First-principles data

| compound | symmetry | method | calculated bandgap energy [eV] |
|---|---|---|---|
| Ca3Sn | P63/m | DFT (r2SCAN) | 0.0 |